Calculated properties

rhombohedral WTl₆O₁₂ (R-3, #148) / revPBE0 / strong-absorption onset (α = 10 μm⁻¹) 3.392 eV / reflectance at 589 nm 18.09 % / 589 nm refractive index 2.480 / Im(ñ) at 589 nm 0.002 / 193 nm refractive index 1.918 / Im(ñ) at 193 nm 1.307
tetragonal SnAlSc₆ (P4/mmm, #123) / r²SCAN-L / N(E) within ~0.2 eV of EF 1.776 states/eV per atom
triclinic C₃₁H₁₆Br₂N₉ (P-1, #2), P = 3 GPa / HSE06+D3(BJ) (remark: doubtful: the cell isn't fully relaxed) / calculated lowest direct bandgap 0.228 eV
trigonal InHgTeI (P3m1, #156), (0001) biaxial strain, ε = -0.8% / DD-RSH-CAM / calculated E_gap 1.87 eV
orthorhombic AlGaBP₃ (Imm2, #44), at the lattice parameters of InAlBP₃ / rSCAN / electron effective mass 0.37 m_0
Pt2FePd (Imm2), on the lattice of Pt2FeCo / PBEsol / calculated E_gap 0.00 eV
cubic AgNi₂S₄ (Fd-3m, #227) / TM / N(E) within ~0.4 eV of EF 0.626 states/eV per atom
tetragonal TiHfCa₂O₆ (I4/m, #87) / r2SCAN / mean atomic volume 12.0 Å³/atom
monoclinic Rb₂N₂F (C2/m, #12), at the lattice parameters of K₂N₂F / r2SCAN / average nearest-neighbor distance 2.074 angstrom / mean Rb-site bond distance (CN = 8) 2.819 angstrom
trigonal GaBN₂ (P3m1, #156), (0001) biaxial strain, ε = +1% / PBEsol (remark: without LO-TO splitting) / highest-frequency Γ mode without LO–TO splitting 1046 cm⁻¹
rhombohedral PtHf₃S₄Te₄ (R3m, #160) / BEEF-vdW / calculated E_gap 0.00 eV
orthorhombic CsO₂Cl (Cmcm, #63), (100) biaxial strain, ε = +3% / mTASK / mh* (harmonic average over directions) 3.127 m_0